Computed values

MgPd8Au2 (C2/m, No. 12) / DFT-r2SCAN / theoretical Eg (with SOC): 0.00 eV
Cs3Pa2S7 (Cmmm, No. 65) / r2SCAN+rVV10 / theoretical Eg (with SOC): 0.00 eV